Calculated properties

Within hybrid DFT (HSE06), a Hg atom occupying a Si lattice site (Hg(Si)) in beta-Si3N4 (P63/m, No. 176) (charge 0, spin 1, about Cs symmetry, nucleus: N with 2 Si at 1.65 to 1.67 Å and 1 Hg at 2.04 Å, 3.45 Å from the atom with the most spin, mean of 2 alike) is found to have a ¹⁴N principal hyperfine coupling constant (smallest in magnitude) of 0.03 MHz, a nitrogen-14 hyperfine interaction tensor eigenvalue with the middle absolute value of -0.27 MHz, a largest-magnitude principal value of the ¹⁴N hyperfine tensor of 6.48 MHz and a core-polarization contribution to the ¹⁴N isotropic hyperfine coupling constant of -2.19 MHz.
Within hybrid DFT (HSE06), a Nb atom occupying a Hf lattice site adjacent to a N interstitial defect (Nb(Hf)–N(i)) in baddeleyite-type HfO2 (charge +1, spin 1/2, about C1 symmetry, nucleus: N with 1 O at 1.33 Å, 1 Nb at 2.09 Å and 2 Hf at 2.21 to 2.46 Å, part of the defect and with the most spin) (remark: this charge is never the stable one) is found to have a ¹⁴N principal hyperfine coupling constant (smallest in magnitude) of -9.88 MHz, a nitrogen-14 hyperfine interaction tensor eigenvalue with the middle absolute value of -13.5 MHz, a largest-magnitude principal value of the ¹⁴N hyperfine tensor of 76.9 MHz and a core-polarization contribution to the ¹⁴N isotropic hyperfine coupling constant of -29.9 MHz.
Within hybrid DFT (HSE06), an Al atom occupying a B lattice site adjacent to the N vacancy (Al(B)–V(N)) in hexagonal BN (at the measured lattice, charge 0, spin 1/2, about C2 symmetry, nucleus: N with 3 B at 1.45 Å, 3.13 Å from the atom with the most spin, mean of 2 alike) is found to have a ¹⁴N principal hyperfine coupling constant (smallest in magnitude) of 1.25 MHz, a nitrogen-14 hyperfine interaction tensor eigenvalue with the middle absolute value of 1.27 MHz, a largest-magnitude principal value of the ¹⁴N hyperfine tensor of 2.83 MHz and a core-polarization contribution to the ¹⁴N isotropic hyperfine coupling constant of -0.38 MHz.
Within hybrid DFT (HSE06), Pd on Al's site in wurtzite AlN (P63mc) (charge +2, spin 1/2, about Cs symmetry, nucleus: N with 3 Al at 1.90 to 1.95 Å and 1 Pd at 1.98 Å, 1.98 Å from the atom with the most spin, mean of 2 alike) is found to have a ¹⁴N principal hyperfine coupling constant (smallest in magnitude) of -0.39 MHz, a nitrogen-14 hyperfine interaction tensor eigenvalue with the middle absolute value of -2.89 MHz, a largest-magnitude principal value of the ¹⁴N hyperfine tensor of 40.5 MHz and a core-polarization contribution to the ¹⁴N isotropic hyperfine coupling constant of -13.0 MHz.